Simulation summary

YCu2Ge2 (I4/mmm); r2SCAN; ΔH_f -0.55 eV per atom
Li4NH (I41/a); r2SCAN; ΔH_f -0.46 eV per atom
Rb2KGdCl6 (Fm-3m); r2SCAN; ΔH_f -2.39 eV per atom
Cs2AgAuCl6 (Fm-3m); r2SCAN+rVV10; ΔH_f -1.35 eV per atom
Li4SrP2 (R-3m); r2SCAN+rVV10; ΔH_f -0.96 eV per atom
CsNdRu4As4 (P4/mmm); PBEsol; ΔH_f -0.56 eV per atom
BN2S2OF7 (P21/m); r2SCAN+D4; ΔH_f -1.54 eV per atom
Tl3Sb2Te4I (R-3m); r2SCAN+rVV10; ΔH_f -0.33 eV per atom
BaBiO2Cl (Cmcm); r2SCANh; ΔH_f -2.23 eV per atom
MnRuAs (P-62m); r2SCAN+rVV10; ΔH_f -0.40 eV per atom
La2CoReO6 (Fm-3m); r2SCAN; ΔH_f -2.48 eV per atom
NiPdGe2 (Pmc21); r2SCAN; ΔH_f -0.33 eV per atom
ScSI (P3m1); PBE; ΔH_f -1.59 eV per atom
Na2MgMnSe4 (P21/m); r2SCAN; ΔH_f -1.09 eV per atom
Bi2PtO2Br4 (C2/m); r2SCAN+rVV10; ΔH_f -0.92 eV per atom
Sn9Si16O30S20 (P-1); r2SCAN+rVV10; ΔH_f -2.00 eV per atom